First-principles data

Task: estimate the DD-RSH-CAM result for an Er-for-C substitution in silicon carbodiimide nitride (Si₂CN₄) (space group Aea2) (remark: this charge state isn't settled).
Answer: minimum Er–N interatomic distance in charge state -4 2.06 angstrom, magnitude of the Er displacement from its lattice site for defect charge -4 1.83 angstrom, minimum Er–N interatomic distance in charge state -5 2.07 angstrom and magnitude of the Er displacement from its lattice site for defect charge -5 1.83 angstrom